DFT results

CdF₆Zr in Fm3̄m by r2SCAN meta-GGA -> elastic constant (C11) 172 GPa, elastic constant (C12) 26.1 GPa, elastic constant (C44) 8.3 GPa
C₁₄H₁₈Cl₂N₂Pt in P2₁/c by r2SCAN+rVV10 -> hole mass (along b) 2.0 m_e